DFT results

formula, space group, system, theory, remark, electron effective mass [m_0]
orthorhombic TiSiO₄, No. 65, -, PBEsol, -, 0.83
rhombohedral Ba₂LaTaO₆, No. 148, -, PW91, doubtful, 0.88
orthorhombic ordered Ga₀.₇₅Al₀.₂₅P, No. 38, -, PBE+D3, doubtful: the cell isn't fully relaxed, 0.25
monoclinic Ga₄Al₂P₅As, No. 8, "+2% (001) biaxial strain, out-of-plane dimension fixed", PBE, -, 0.14
tetragonal GaAl₂NP₂, No. 119, -, r2SCAN, -, 0.16
monoclinic ordered SnGe₁.₅Si₀.₅N₄, No. 12, -, PBEsol, -, 0.20
orthorhombic ordered AlP₀.₃₇₅As₀.₆₂₅, No. 38, -, PBEsol, -, 0.31
CaMg2Bi2, P-3m1, +1% biaxial strain in the (0001) plane, WC, -, 0.04
monoclinic ordered Hf₀.₅Zr₀.₂₅Ti₀.₂₅O₂, No. 6, -, PBEsol, doubtful, 3.13
monoclinic ordered Sc₁.₅Al₀.₅BN₃, No. 8, -, PBE, -, 1.84
cubic SbNa₃, -, -, r2SCAN, doubtful, 0.11
monoclinic ordered In₀.₂₅Al₀.₇₅N, No. 6, -, PBEsol, -, 0.24